Computed values

formula  theory  work of separation [J m⁻²]  minimum interfacial distance [Å]  interface dipole Δ [eV]
Pnma P2O5(100) on Fm-3m PbSe(110)  r2SCAN+rVV10  0.13  3.01  -0.11